DFT results

[r2SCAN] CaCuBi (P63mc): average volume per atom = 24.8 Å³/atom
[r2SCAN] RbCuFeF6 (P1): average volume per atom = 15.4 Å³/atom
[PBE] VSiSb (P4/nmm): average volume per atom = 16.6 Å³/atom
[PBE] La2Co13Si4 (C2/m): average volume per atom = 13.1 Å³/atom